First-principles data

* H-terminated Ge(100)-(2×1) with one H per dimer atom, reaction Ge-H* + ZrCl4 → Ge-Cl* + ZrHCl3 (ligand's swap with surface hydrogen), lateral cell area of 1.28 nm²: r2SCAN+rVV10 d(Ge–Cl) at the TS (bond formed) 2.41 Å, d(Zr–H) at the TS (bond formed) 1.90 Å, d(Ge–H) at the TS (bond cleaved) 2.11 Å, d(Zr–Cl) at the TS (bond cleaved) 2.60 Å, lower bound on the imaginary frequency of the transition state 57 cm-1